HSE06 hybrid DFT gives Hf₃Zn₂In (#123) (remark: doubtful: it includes the strain energy of another functional's geometry) a heat of formation of -0.15 eV/atom.
PET-OMat-S+D3(BJ) (machine-learned potential) predicts that Ag2GeTe3 (Cmc21) has a mean atomic volume of 30.7 A^3/atom.
HSE06 hybrid DFT gives Mg_In⁰ (site 2 of 2) in MgIn₂SnO₆ (#146) (40-site supercell, all Δμ = 0 relative to the elemental phases) (remark: doubtful: it includes the strain energy of another functional's geometry) a defect formation energy of 0.73 eV.
DFT-LDA gives Cr_V in V₂Ir₉Zn (#123) (1 in every 8 substituted) a DOS within ~0.4 eV of E_F of 0.798 states/eV per atom.
TM predicts that Ag_Ni in Hf₂TiNi₄Si₄ (#71) (1 in every 12 substituted) has a DOS within ~0.4 eV of E_F of 0.435 states/eV per atom.
HISS gives a nanosheet of HfVSe₃Te (#8) (1L) (remark: doubtful: this k-mesh is coarse for a metal) an electron work function of 6.16 eV.
r2SCAN meta-GGA gives Sn_Ni in KNa₂NiO₂ (#139) (1 in every 5 substituted) (remark: doubtful: the cells may be in different spin or electronic states, so their differences needn't come from the stated change) a DOS within ~0.4 eV of E_F of 0.093 states/eV per atom, a spin polarization near E_F of -91.47 % and a maximum site-projected spin moment of 0.865 μ_B.
r2SCAN meta-GGA predicts that a neutral Nb-on-Mn antisite (site 1 of 2) in Nb4Mn3Fe (Pmmm) (32-atom cell) has a DOS within ~0.4 eV of E_F of 0.587 states/eV per atom, a spin polarization near E_F of 22.10 %, a total magnetic moment per cell of 3.851 μ_B and a maximum site-projected spin moment of 1.646 μ_B.
r2SCAN+rVV10 gives a neutral Si-on-Li antisite in Li2IrSi3 (P63/mmc) (36-atom cell) a DOS within ~0.4 eV of E_F of 0.180 states/eV per atom.
DFT (PBEsol) predicts that LaYPt2 (Amm2) (remark: without LO-TO splitting) has a maximum zone-center phonon frequency (no LO-TO splitting) of 154 cm^-1.
HSE06 hybrid DFT gives a neutral Co vacancy in WMoIr3Co3 (P-6m2) (24-atom cell) (remark: doubtful) a total magnetic moment per cell of 12.75 μ_B.
r2SCAN meta-GGA predicts that V_W⁰ in CoNiW₂P₄ (#164) (supercell size: 32 atoms) has a DOS within ~0.4 eV of E_F of 0.326 states/eV per atom.
r2SCAN+SOC gives a neutral Pt vacancy in W3Ru3Pt2 (Pmmm) (32-atom cell, from the pure elements) (remark: doubtful: it includes the strain energy of another functional's geometry) a defect formation energy of 3.97 eV.
r2SCAN+rVV10 predicts that the (001) face of RhPt₂ (#141) (17.4 Å thick film) has an electron work function of 5.54 eV.
HSE06 hybrid DFT gives RuBC (#38) a bulk modulus B of 317 GPa.
HSE06 hybrid DFT predicts that a nanosheet of MnSeTe (#156) (3-layer slab) (remark: doubtful) has an electron work function of 4.98 eV.
DFT (PBEsol) gives the (11-20) surface of Rh2Zn4GeSi (P-6m2) (8.1 Å film) (remark: doubtful: the cells may differ in a second way, such as a distortion that only some of them made, so their differences needn't come from the stated change) a surface energy per unit area of 1.38 J/m².
DFT (PBEsol) gives HfNb2Si2 (P4/mbm) a computed band gap of 0.00 eV.
r2SCAN+SOC gives Zr substituting for Hf in Ba3ScHf2O9 (P-3m1) (1 in 4) (remark: doubtful: it includes the strain energy of another functional's geometry) an energy of substitution of 0.27 eV.
DFT-LDA predicts that the (101) face of Hf₄Ru₅Sn (#123) (9.5 Å thick film) (remark: doubtful: it includes the strain energy of another functional's geometry) has a surface energy per unit area of 3.11 J/m².
r2SCAN+D3(BJ) predicts that Cu_Y⁰ (next to 2 Cu and 5 Pd) in Y₄Pd₃Cu (#25) (32-site supercell, all Δμ = 0 relative to the elemental phases) has a defect formation energy of 2.28 eV.
r2SCAN meta-GGA predicts that W_Sr in rock-salt SrO (#225) (1 in every 16 substituted) has a total magnetic moment per cell of 1.999 μ_B and a maximum site-projected spin moment of 1.944 μ_B.
r2SCAN meta-GGA gives V_Au⁰ in AuAg₂In (#139) (36-site supercell, all Δμ = 0 relative to the elemental phases) a defect formation energy of 0.77 eV.
PBEsol+DMFT gives a (110) slab of TiW₂Mn (t ≈ 9 Å, outermost Ti atoms replaced with Zr) a maximum long-time d-shell magnetic moment in the paramagnetic phase of 1.214 μ_B, a largest instantaneous d-electron local moment of 2.370 μ_B and a ratio of the quasiparticle effective mass to the band mass of 1.502.